Calculated properties

r2SCAN meta-GGA run on triclinic Al4 Ga3 I16 Tl1 (#1) finished: mean atomic volume = 44.0 Å³ per atom
r2SCAN meta-GGA run on orthorhombic Ag1 Pt2 Ra2 (#71) finished: mean atomic volume = 27.9 Å³ per atom